{"compound": "MgRh2", "space_group": "Fd-3m", "method": "WC", "DOS within ~0.4 eV of EF [states/eV per atom]": 1.059}
{"compound": "HfZr3S8", "space_group": "P2/m", "system": "nanosheet, 1-layer-thick film", "method": "HSE03", "electron affinity (EA) [eV]": 5.14}